Calculations on BaMoCoAs2 [I-4m2] with DFT (r2SCAN) yield a density of 6.86 g/cc, an E_hull (compound itself excluded from the hull) of 67 meV per atom, an E_coh of 4.23 eV/atom and a DOS at E_F of 0.52 per eV per atom.
Calculations on rhombohedral PtSiS [R3] with DFT (r2SCAN) yield a density of 8.65 g/cc, an E_hull (compound itself excluded from the hull) of 11 meV per atom and an E_coh of 5.25 eV/atom.
With r²SCAN+rVV10, we obtain for tetragonal SnGd₂S₄ [I-42d] a density of 6.14 g/cc, an E_hull (compound itself excluded from the hull) of 74 meV per atom and an E_coh of 5.26 eV/atom.
Calculations on tetragonal FeNi₂LiO₄ [I-4m2] with r²SCAN+U yield a density of 5.69 g/cc and an E_hull (compound itself excluded from the hull) of 29 meV per atom.
With r²SCAN+rVV10, we obtain for rhombohedral In₂PtI₆ [R-3] a density of 6.07 g/cc and an E_coh of 2.57 eV/atom.
With DFT (PBEsol), we obtain for tetragonal PdMg₂Si₂ [I4₁/amd] a density of 4.17 g/cc and a DOS at E_F of 0.21 per eV per atom.
With DFT (r2SCAN), we obtain for Mg2Au [Pnma] a density of 7.16 g/cc, an E_hull (compound itself excluded from the hull) of -22 meV per atom, an E_coh of 2.80 eV/atom and a DOS at E_F of 0.34 per eV per atom.
Experiment gives LiVO3 (C2/c) a density of 3.005 g/cm³ (single crystal, Archimedes). With DFT (r2SCAN), we obtain for LiVO3 [R3c] a density of 3.73 g/cc and an E_coh of 5.46 eV/atom.
Calculations on tetragonal Ga₂AcSr₂N₃ [I4/mmm] with DFT (r2SCAN) yield a density of 6.27 g/cc, an E_coh of 4.25 eV/atom and a DOS at E_F of 0.25 per eV per atom.
With r²SCAN+rVV10, we obtain for monoclinic SnSr₃Te₄ [Cm] a density of 5.12 g/cc and an E_coh of 3.99 eV/atom.
With DFT (r2SCAN), we obtain for Na3YF6 [P21] a density of 3.59 g/cc, an E_hull (compound itself excluded from the hull) of 71 meV per atom and an E_coh of 4.78 eV/atom.
With DFT (r2SCAN), we obtain for tetragonal CrHo₂O₆ [I4₁/acd] a density of 7.18 g/cc and an E_hull (compound itself excluded from the hull) of -11 meV per atom.
Experimentally, BiAsO4 (I41/a) has a density of 7.64 g/cm³ (tetrarooseveltite, scheelite type, from X-ray cell). With DFT (r2SCAN), we obtain for scheelite-type bismuth arsenate a density of 7.60 g/cc, an E_hull (compound itself excluded from the hull) of -136 meV per atom and an E_coh of 4.18 eV/atom.
Calculations on hexagonal Pb₃In₄Na [P-6m2] with DFT (r2SCAN) yield a density of 8.13 g/cc, an E_hull (compound itself excluded from the hull) of 61 meV per atom, an E_coh of 2.43 eV/atom and a DOS at E_F of 0.50 per eV per atom.
Calculations on tetragonal chromium selenide bromide (CrSeBr) [P4₂/mmc] with DFT (r2SCAN) yield a density of 4.92 g/cc, an E_hull (compound itself excluded from the hull) of 28 meV per atom and an E_coh of 3.38 eV/atom.
Calculations on tetragonal InRbS₂ [I-42d] with r²SCAN+rVV10 yield a density of 3.73 g/cc, an E_hull (compound itself excluded from the hull) of 49 meV per atom and an E_coh of 3.52 eV/atom.
Calculations on AgMgScCl6 [P312] with r²SCAN+rVV10 yield a density of 3.05 g/cc, an E_hull (compound itself excluded from the hull) of 17 meV per atom and an E_coh of 3.87 eV/atom.
With r²SCAN+rVV10, we obtain for Cs2PdF4 [P4/mmm] a density of 4.49 g/cc, an E_hull (compound itself excluded from the hull) of -2 meV per atom and an E_coh of 3.77 eV/atom.
Calculations on trigonal Au₂ThKGe₂ [P-3m1] with DFT (PBEsol) yield a density of 9.01 g/cc and a DOS at E_F of 0.84 per eV per atom.
With DFT (r2SCAN), we obtain for tetragonal Pt₆Si [P4/mmm] a density of 18.45 g/cc, an E_coh of 5.86 eV/atom and a DOS at E_F of 0.75 per eV per atom.
Calculations on orthorhombic Zr₂Se₃ [Immm] with r²SCAN+D4 yield a density of 6.08 g/cc and a DOS at E_F of 0.452 per eV per atom.
As measured, CaSi (Cmcm) has a density of 2.39 g/cm³. With DFT (PBE), we obtain for CrB-type calcium monosilicide [Cmcm] a density of 2.38 g/cc, an E_hull (compound itself excluded from the hull) of -62 meV per atom, an E_coh of 3.78 eV/atom and a DOS at E_F of 0.46 per eV per atom.
Calculations on triclinic K₄Li₃Be₃BF₁₆ [P1] with DFT (PBEsol) yield a density of 2.09 g/cc.
Calculations on PaPtSn [F-43m] with DFT (PBEsol) yield a density of 12.59 g/cc and a DOS at E_F of 1.31 per eV per atom.
Calculations on Tl5SbO4 [P2/m] with optB86b-vdW yield a density of 9.74 g/cc, an E_hull (compound itself excluded from the hull) of 185 meV per atom and a DOS at E_F of 0.09 per eV per atom.
With DFT (r2SCAN), we obtain for hexagonal Co₂TaP₃ [P-6m2] a density of 8.31 g/cc, an E_hull (compound itself excluded from the hull) of 57 meV per atom, an E_coh of 5.22 eV/atom and a DOS at E_F of 0.57 per eV per atom.
With DFT (r2SCAN), we obtain for cubic InPd₂Na [Fm-3m] a density of 8.50 g/cc, an E_hull (compound itself excluded from the hull) of 38 meV per atom, an E_coh of 3.32 eV/atom and a DOS at E_F of 0.43 per eV per atom.
In the lab, PbCl2 (Pnma) shows a density of 5.85 g/cm³ (specific gravity) and a cohesive energy of 797.8 kJ/mol (298 K). Calculations on PbCl2 [Fm-3m] with DFT (r2SCAN) yield a density of 5.37 g/cc and an E_coh of 3.18 eV/atom.
Calculations on orthorhombic Na₅PS₄I₂ [Amm2] with r²SCAN+rVV10 yield a density of 2.73 g/cc and an E_coh of 3.15 eV/atom.
With DFT (r2SCAN), we obtain for tetragonal ordered Ba₀.₂₅Sr₀.₇₅TiO₃ [P4/mmm] a density of 5.36 g/cc, an E_hull (compound itself excluded from the hull) of 3 meV per atom and an E_coh of 6.45 eV/atom.
Calculations on GeC4 [I41/a] with DFT (r2SCAN) yield a density of 5.11 g/cc, an E_hull (compound itself excluded from the hull) of 687 meV per atom and an E_coh of 6.18 eV/atom.
When Hg(SCN)2 (C2/m) is measured, the density is 3.71 g/cm³ (monoclinic, 298 K). With DFT (r2SCAN), we obtain for monoclinic mercury(II) thiocyanate (Hg(SCN)₂) [C2/m] a density of 3.65 g/cc, an E_hull (compound itself excluded from the hull) of 358 meV per atom and an E_coh of 4.17 eV/atom.